{"compound": "H abstraction from CH₃CH(CH₃)OH* forming CH₃C(CH₃)OH* and H* on Ir(111) functionalized with 3.1 acac per nm²", "system": "1.61 nm² cell, acac: acetylacetonate", "method": "harmonic transition-state theory on RPBE//rev-vdW-DF2", "remark": "the layer has a lower arrangement that the search missed; the layer rearranges into a higher form than its reference, and a lower one may exist; the search may have missed a lower arrangement of the layer; a lower path, on which other bonds change too, may exist; the barrier may be too low, as DFT didn't follow the whole path; may be too fast, as any rise to the separated fragments isn't counted; the reactant is unbound in this method, so this means little", "log10 of the forward rate constant in s⁻¹ (200 °C)": -5.2, "log10 of the forward rate constant in s⁻¹ (300 °C)": -2.1, "log10 of the forward rate constant in s⁻¹ (400 °C)": 0.1}